compound & system & functional & H adsorption energy at an anion site [eV] \\
\hline
(1 1 -2) double perovskite La2MgMnO6 surface & on: anion & r2SCAN+U & -1.62 \\